Calculated properties

crystal	space group	functional	remark	ΔE_mix vs. I-42d AgGaS2 and I-42d AgGaSe2 [meV/atom]
Ag2Ga2SeS3	C2, No. 5	rSCAN	doubtful: it includes the strain energy of another functional's geometry	3.738
AgGaSeS	I212121	HSE06	doubtful: it includes the strain energy of another functional's geometry	5.820